First-principles data

compound  symmetry  case  functional  remark  result
tetragonal Cu₁₅Al₄  P4/mmm  +4.5% biaxial strain in the (001) plane  r2SCAN  doubtful  strain energy 12.71 meV/atom
wurtzite tin carbide  -  -0.75% biaxial strain in the (0001) plane  PET-MAD-S 1.6 (machine-learned potential)  -  strain energy 1.909 meV/atom; average of the two in-plane principal stresses (tension taken as positive) -2.568 GPa
CsCl-type cesium bromide  -  +1.2% biaxial strain in the (110) plane  LDA  -  strain energy 1.339 meV/atom; average of the two in-plane principal stresses (tension taken as positive) 0.477 GPa
orthorhombic Si₂GeO₆  C222  -1.6% biaxial strain in the (001) plane  PBEsol  -  strain energy 2.899 meV/atom; average of the two in-plane principal stresses (tension taken as positive) -1.838 GPa
orthorhombic Ni₂GeSi  Pmn2₁  +3% biaxial strain in the (001) plane  PBEsol  doubtful  strain energy 17.14 meV/atom
Mn2FeCo  Pmmm  +1.5% biaxial strain in the (001) plane, other dimensions held  MEAM (force field)  doubtful: it relaxed to a cell whose proportions differ from the given one's by over 8%  strain energy 6.465 meV/atom; average of the two in-plane principal stresses (tension taken as positive) 5.628 GPa
monoclinic SiSn  C2/c  -0.5% biaxial strain in the (001) plane  GFN1-xTB (tight binding)  -  strain energy 0.384 meV/atom; average of the two in-plane principal stresses (tension taken as positive) -0.448 GPa
monoclinic SnSi₇  Pm  -1.5% biaxial strain in the (001) plane, other dimensions held  GFN1-xTB (tight binding)  -  strain energy 6.228 meV/atom; average of the two in-plane principal stresses (tension taken as positive) -2.991 GPa